| Formula | Symmetry | Case | Theory | Remark | Result | measured |
|---|---|---|---|---|---|---|
| AuSnSb | F-43m, #216 | - | optB88-vdW | - | V/N 27.3 Å³/atom | - |
| c-zirconium(IV) nitride | I-43d, #220 | yttrium substitutional on zirconium (Y_Zr), 1/12 substitution | HSE06 | - | calculated largest gap near EF 1.616 eV; calculated electronic gap between occupied and empty levels 0.000 eV | undoped Zr3N4 (cubic (c-Zr3N4), I-43d): band gap = 1.6 eV |
| Ni3AuIn2 | P-6m2, #187 | neutral gold antisite on the indium site (Au_In) (9-fold site), 36-atom supercell | r²SCAN | - | electronic density of states near the Fermi level (within about 0.4 eV) 0.828 states/eV per atom | - |
| MgLa2Sn9 | P4/mmm, #123 | gallium substitutional on tin (Ga_Sn) (site 3 of 4), 1/18 substitution | HSE06 | doubtful: it includes the strain energy of another functional's geometry | ΔE_sub 0.12 eV | - |
| In4GaTe5 | Immm | - | r2SCAN+SOC | doubtful: it includes the strain energy of another functional's geometry | ΔEf -0.35 eV/atom | - |
| Pt2CuZn | R-3m, #166 | neutral platinum-site vacancy (V_Pt), 36-atom supercell | BEEF-vdW | - | electronic density of states near the Fermi level (within about 0.4 eV) 0.469 states/eV per atom | - |
| Y3AlN | Cmcm, #63 | neutral yttrium-site vacancy (V_Y) (15-fold site), 30-atom supercell, elemental reference states | HSE06 | doubtful: it includes the strain energy of another functional's geometry | formation energy 2.86 eV | - |
| HfNb2VN4 | P3m1, #156 | neutral nitrogen self-interstitial (N_i), 32-atom supercell | LAK | - | electronic density of states near the Fermi level (within about 0.4 eV) 0.317 states/eV per atom | - |
| B2 MnPd | Pm-3m, #221 | niobium substitutional on palladium (Nb_Pd), 1/16 substitution | PBEsol | - | ΔE_sub 1.42 eV | - |
| tellurium(0001) | P3121, #152 | 9.9-Å-thick slab | PBEsol | - | work function Φ 4.41 eV | Te (hexagonal, P3121): work function = 4.95 eV |
| AcTlI | - | neutral thallium antisite on the iodine site (Tl_I) in a sheet, 24-atom supercell | HSE06 | - | calculated largest gap near EF 0.400 eV; calculated electronic gap between occupied and empty levels 0.400 eV; M_tot per cell 2 μ_B | - |
| Ba2AgCuO4 | P4/mmm | - | PBEsol | - | ρ 6.826 g/cc; average nearest-neighbor distance ⟨dNN⟩ 2.168 Å; unit cell dimension a 5.794 Å; c-axis lattice parameter 3.696 Å; Ba–neighbour distance averaged over the 8 closest atoms 2.761 Å | - |
| L21 TaCo2Al | - | calcium substitutional on tantalum (Ca_Ta), 1/8 substitution | PBEsol+DMFT | - | largest long-lived d-shell local moment in the paramagnetic state 0.518 μ_B; largest instantaneous d-shell moment m_inst 1.464 μ_B | - |
| CrFeSi | F-43m, #216 | bismuth substitutional on silicon (Bi_Si), 1/16 substitution | OFR2 | doubtful: the moment doesn't fit the electron count, so bands are partly filled on this k-mesh | M_tot per cell 0.778 μ_B; maximum atom-resolved spin moment 0.112 μ_B | - |
| YZn2Ga2 | P4/nmm | (100) surface, 6.1 Å film | HSE12s | doubtful: it includes the strain energy of another functional's geometry | surface energy 1.19 J m⁻² | - |
| zirconium trisulfide | P21/m, #11 | carbon substitutional on sulfur (C_S) (site 1 of 3), 1/24 substitution | HSE06 | doubtful: it includes the strain energy of another functional's geometry | ΔE_sub 4.11 eV | - |